r2SCAN+rVV10 predicts that the reaction SiH2(NEt2)2 → SiH2(NEt2)* + NEt2* (dissociative adsorption) on bare α-quartz SiO2(0001), closed by siloxane bridges (1.44 nm² cell) (remark: not checked against measurements) has a reactant E_ad (negative for exothermic adsorption) of -0.59 eV.